Calculated properties

WC predicts that the hafnium titanium niobium nitride HfTi$_{5}$Nb$_{2}$N$_{8}$ (space group I4/mmm) has an electronic density of states near the Fermi level (within about 0.4 eV) of 0.452 states/eV per atom. HSE06 predicts that the (100) surface plane of tungsten titanium oxide WTiO$_{4}$ (space group P2$_{1}$2$_{1}$2) (film 9.3 angstroms in thickness) has an electron affinity χ of 5.2 eV. PET-OMat-S (machine-learned potential) predicts that Nb$_{3}$W$_{4}$Mo$_{4}$ intermetallic (space group C2/m) has a cell volume per atom of 17 Å3/atom. HSE06 predicts that Ca$_{3}$PdCu intermetallic (space group P2$_{1}$/m) has a calculated energy gap of 0.0 eV. HSE06 predicts that Ni$_{4}$SnSiO$_{8}$ (space group F$\bar{4}$3m) has a magnetic moment of 0.6 μB per atom. PBEsol predicts that the neptunium oxide NpO (space group Fm$\bar{3}$m) has a shear modulus (VRH average) of 105.9 GPa, a Young's modulus (Voigt–Reuss–Hill average) of 270.4 GPa, an elastic stiffness coefficient c$_{11}$ of 468.5 GPa, an elastic stiffness coefficient c$_{12}$ of 68.23 GPa, an elastic stiffness coefficient c$_{44}$ of 67.19 GPa and a largest on-site spin moment of 2.773 Bohr magnetons. N12 predicts that the (110) surface plane of AuCu$_{2}$ intermetallic (space group I4/mmm) (film 6.5 angstroms in thickness) (remark: doubtful: it includes the strain energy of another functional's geometry) has a surface energy per unit area of 1.2 J/m^2. HSE06 predicts that the (010) surface plane of Ga$_{4}$N$_{2}$PAs (space group Cm) (film 3.5 angstroms in thickness) has a calculated energy gap of 3.2 eV. r2SCAN gives the scandium niobium boride ScNbB$_{3}$ (space group Cmcm) a unit-cell parameter a of 3.425 Å, a cell length b of 19.66 Å, a c of 3.125 Å, a mass per unit volume of 5.377 g cm⁻³, an average nearest-neighbor distance of 2.076 Å and a shortest nearest-neighbor distance of 1.799 Å. HSEsol gives the (10$\bar{1}$0) surface plane of Zr$_{2}$VCo$_{3}$ intermetallic (space group P6$_{3}$/mmc) (film 8.7 angstroms in thickness) an electron work function of 3.5 eV. PBEsol+DMFT gives Co$_{2}$Pt$_{7}$ intermetallic (space group Fmmm) a maximum PM-phase persistent d-shell moment of 1.667 Bohr magnetons and a largest unscreened (instantaneous) d-shell local moment of 1.957 Bohr magnetons. rMS-RPBEl predicts that the Pt_Se^{0} defect (site 2 of 2) in trigonal Pt3TeSSe4 (space group P3) (27-atom cell, μi = μi(pure element)) (remark: doubtful: it includes the strain energy of another functional's geometry) has a formation enthalpy of 0.8 eV. PBEsol gives Rh$_{2}$Sn intermetallic (space group Pnma) an E$_{f}$ of -0.4 eV per atom. r2SCAN gives the (100) surface plane of Ga$_{6}$PAs$_{5}$ (space group C2) (film 6.0 angstroms in thickness) an electron affinity χ of 4.8 eV. HSE06+D3 predicts that a sheet of InGaSSe (space group P3m1) (1 layer) has an average nearest-neighbor distance of 2.496 Å, a geometric thickness (center to center of the outermost atoms) of 4.979 Å and a unit-cell parameter a of 3.800 Å. BEEF-vdW gives Gd on the Y site (Gd$_\text{Y}$) in tetragonal YC$_{2}$ (1 of 8 replaced) an electronic density of states near the Fermi level (within about 0.4 eV) of 0.312 states/eV per atom, a spin polarization near E$_{F}$ of -13.32 %, a net spin magnetization integrated over the cell of 6.798 Bohr magnetons and a largest on-site spin moment of 6.710 Bohr magnetons. r2SCAN gives a neutral vacant Sr site (Va$_\text{Sr}$) (site 2 of 2) in Sr$_{4}$N$_{2}$BrI (space group R$\bar{3}$m) (32-atom supercell, referenced to the pure elements) a formation enthalpy of 4.4 eV. HSE06 predicts that Sn on the In site (Sn$_\text{In}$) in InAl$_{4}$AsSb$_{4}$ (space group R3m) (1 of 4 replaced) has a substitution energy E$_{sub}$ of 1.1 eV. r2SCAN predicts that Ag3AsSe4 (space group Pmn21) has a cell volume per atom of 25 Å3/atom. r2SCAN gives As on the Te site (As$_\text{Te}$) (next to 6 Sn) in Sn$_{4}$Ge$_{2}$S$_{3}$Te$_{3}$ (space group Pm) (1 of 6 replaced) a unit-cell parameter a of 7.128 Å, a cell length b of 4.124 Å, a c of 10.94 Å, an average distance from the dopant site to its 6 nearest neighbors of 2.957 Å and a ΔV/V (per-atom volumes) of -4.221 %. r²SCAN+rVV10 predicts that the magnesium zinc molybdenum nitride MgZnMo$_{2}$N$_{4}$ (space group P$\bar{3}$m1) has a calculated largest E$_{g}$ near the Fermi energy of 0.908 eV and a calculated gap between the highest occupied and lowest unoccupied levels of 0.908 eV. MS-PBEl gives Ga on the Hg site (Ga$_\text{Hg}$) in HgGeTe (space group P3m1) (11.1% Ga substitution) an electronic density of states near the Fermi level (within about 0.4 eV) of 0.293 states/eV per atom. MACE-MPA-0 (machine-learned potential) predicts that a neutral Pt antisite on the Ge site (Pt$_\text{Ge}$) (site 3 of 3) in calcium platinum aluminum germanide Ca$_{2}$Pt$_{3}$AlGe$_{4}$ (space group P$\bar{4}$m2) (30-atom supercell, referenced to the pure elements) has a formation enthalpy of -0.1 eV. SCAN+rVV10 gives the (010) surface plane of potassium gold cadmium sulfide KAuCdS$_{2}$ (space group P2/c) (film 16.0 angstroms in thickness) an electron affinity χ of 2.7 eV.